Simulation summary

ZnV4Si3 (space group P-6c2, No. 188)
functional: r2SCAN
cell volume per atom: 13.4 Å³/atom

Ca2Fe2TaN5 (space group P21/c)
functional: r2SCAN
cell volume per atom: 14.0 Å³/atom

LiGeTe2 (space group P2/m, No. 10)
functional: r2SCAN+rVV10
cell volume per atom: 27.9 Å³/atom

Ba5GeN2 (space group P2_1/m, No. 11)
functional: r2SCAN+rVV10
cell volume per atom: 34.3 Å³/atom

Gd3Al5O12 (space group P-3m1)
functional: r2SCAN
cell volume per atom: 11.4 Å³/atom

SnGaTi (space group P4/mmm, No. 123)
functional: r2SCAN
cell volume per atom: 20.3 Å³/atom

Fe4CoB12N12Se3S2 (space group C2/m, No. 12)
functional: r2SCAN
cell volume per atom: 13.2 Å³/atom

In13Au8Hf3 (space group R3m, No. 160)
functional: r2SCAN
cell volume per atom: 23.0 Å³/atom

NaFeCr2O8 (space group C2/m)
functional: r2SCAN+U
cell volume per atom: 13.4 Å³/atom

HfMg2GeO6 (space group P-1, No. 2), no spin
functional: r2SCAN
cell volume per atom: 11.7 Å³/atom

SnCr3S8 (space group R-3m, No. 166)
functional: r2SCAN
cell volume per atom: 19.9 Å³/atom

LiSbF6 (space group R-3)
functional: r2SCAN+rVV10
cell volume per atom: 12.0 Å³/atom